| crystal | symmetry | system | method | remark | result | measured |
|---|---|---|---|---|---|---|
| Al5P4As | R3m | - | AM05 | - | hole effective mass m<sub>h</sub>* harmonically averaged over directions 0.354 m₀ | - |
| cubic ZnN<sub>2</sub>O<sub>6</sub> | Pa-3, No. 205 | -4.5% (110) biaxial strain, out-of-plane dimension fixed | PBEsol | - | hole effective mass m<sub>h</sub>* harmonically averaged over directions 3.073 m₀; elastic strain energy 19.24 meV atom⁻¹; mean in-plane stress σ<sub>∥</sub> (positive = tensile) -5.632 GPa | - |
| orthorhombic W<sub>2</sub>TeO<sub>9</sub> | Cmmm, No. 65 | - | PBEsol | doubtful | hole effective mass m<sub>h</sub>* harmonically averaged over directions 1.668 m₀ | - |
| rhombohedral Ga<sub>5</sub>AlN<sub>6</sub> (gallium aluminum nitride) | R3, No. 146 | under uniaxial strain of -0.5% in the [0001] direction | r2SCAN | - | hole effective mass m<sub>h</sub>* harmonically averaged over directions 0.498 m₀; elastic strain energy 0.336 meV atom⁻¹; applied uniaxial stress (σ > 0 for tension) -1.780 GPa | - |
| tetragonal Na<sub>3</sub>PaF<sub>8</sub> (sodium protactinium fluoride) | I4/mmm, No. 139 | under uniaxial strain of -1.2% in the [001] direction | r2SCAN+rVV10 | doubtful | hole effective mass m<sub>h</sub>* harmonically averaged over directions 2.889 m₀ | - |
| InGa5P3As3 | Cm | -2.25% biaxial strain in the (001) plane | LDA | - | hole effective mass m<sub>h</sub>* harmonically averaged over directions 0.161 m₀ | - |
| monoclinic CdMnS<sub>2</sub> (cadmium manganese sulfide) | Cm, No. 8 | - | PBE | - | hole effective mass m<sub>h</sub>* harmonically averaged over directions 0.239 m₀; highest spin moment of any atom 4.177 μB | - |
| galena (PbS) | Fm-3m | +2.4% uniaxial strain along [001] | r2SCAN | - | hole effective mass m<sub>h</sub>* harmonically averaged over directions 0.151 m₀; elastic strain energy 5.606 meV atom⁻¹; applied uniaxial stress (σ > 0 for tension) 2.795 GPa | unstrained PbS (Fm-3m): hole mass 0.1 m_e (approximate) |
| hexagonal BN | - | (0001) in-plane biaxial strain of +1% | r2SCAN | doubtful | hole effective mass m<sub>h</sub>* harmonically averaged over directions 1.001 m₀ | - |
| cubic K<sub>2</sub>SeBr<sub>6</sub> | Fm-3m, No. 225 | under uniaxial strain of +1% in the [111] direction | GLLB-SC | doubtful | hole effective mass m<sub>h</sub>* harmonically averaged over directions 1.907 m₀ | - |
| trigonal InGa<sub>3</sub>Te<sub>4</sub> (indium gallium telluride) | P3m1, No. 156 | - | PBE+D3 | doubtful: the gap is so narrow that the bands may be inverted | hole effective mass m<sub>h</sub>* harmonically averaged over directions 0.102 m₀ | - |
| Li2Ga2SiGe3O12 | P1 | - | RPBE | doubtful | hole effective mass m<sub>h</sub>* harmonically averaged over directions 4.158 m₀ | - |
| BaPbHf2O6 | P4/mmm | at 5 GPa | revPBE | doubtful | hole effective mass m<sub>h</sub>* harmonically averaged over directions 1.585 m₀ | - |
| trigonal InAlN<sub>2</sub> (indium aluminum nitride) | P3m1, No. 156 | (0001) in-plane biaxial strain of +1% | PBEsol | - | hole effective mass m<sub>h</sub>* harmonically averaged over directions 0.398 m₀; elastic strain energy 2.418 meV atom⁻¹; mean in-plane stress σ<sub>∥</sub> (positive = tensile) 2.909 GPa | - |
| B1 ZnO | - | - | PBE+D3 | doubtful | hole effective mass m<sub>h</sub>* harmonically averaged over directions 0.762 m₀ | ZnO (wurtzite, P63mc): hole mass 0.59 m_e (single value) |
| HfTiPt2S8 | C2/m | - | TASK | - | hole effective mass m<sub>h</sub>* harmonically averaged over directions 0.631 m₀ | - |